Simulation summary

crystal; space group; theory; theoretical energy band gap [eV]; measured
InGaO3; Cm, no. 8; LDA; 1.1; InGaO3 (β-Ga2O3 type, C2/m): band gap = 3.3 eV (approximate)